Simulation summary

Crystal, Space group, System, Theory, Remark, Surface energy γ [J/m^2]
LaCuGa, P-62m, "(10-10) facet, t_film = 12.2 Å", BEEF-vdW, doubtful: it includes the strain energy of another functional's geometry, 0.99